Formula & Space group & Case & Method & Remark & Surface energy σ [J/m²] \\
\hline
Tl2Cu2Hf3Se8 & C2/m, #12 & (20-1) surface & r2SCAN+rVV10 & - & 0.28 \\
Y3Ga4 & Immm, #71 & (001) surface & DFT-r2SCAN & - & 0.87 \\
BaAg4Ga2 & Cmmm, #65 & (010) surface & DFT-r2SCAN & - & 0.85 \\
K4UO5 & P-1, #2 & (01-2) surface & DFT-r2SCAN & - & 0.51 \\
NaGeAs & P63mc & (0001) surface & DFT-r2SCAN & may be polar & 0.84 \\
AgCuGa2Te2Se2 & C2, #5 & (20-1) surface & r2SCAN+rVV10 & - & 0.42 \\
LiAlSe2 & Pna2_1, #33 & (110) surface & DFT-r2SCAN & - & 0.53 \\
Ga4Sb3As & I-42m, #121 & (211) surface & r2SCAN+rVV10 & - & 0.78 \\
Na8Tl7Ni8SbF48 & P3, #143 & (0001) surface & DFT-r2SCAN & perhaps lowered by a distortion & 0.30 \\
RhIr4 & I4/m, #87 & (101) surface & r2SCAN+rVV10 & - & 3.56 \\
Mg2FeF6 & P4_2/mnm, #136 & (103) surface & r2SCAN+U & - & 0.79 \\
WOs3 & P6_3/mmc, #194 & (10-10) surface & r2SCAN+rVV10 & - & 3.61 \\
CoIn3Al8Sb12 & P1, #1 & (111) surface & r2SCAN+rVV10 & perhaps lowered by a distortion & 0.82 \\
ThCu2Ge2 & C2/m & (111) surface & DFT-r2SCAN & - & 1.28 \\
Zr5CuBi3 & P63/mcm & (0001) surface & DFT-r2SCAN & - & 1.29 \\
KCuSe4 & P212121 & (013) surface & r2SCAN+rVV10 & - & 0.34 \\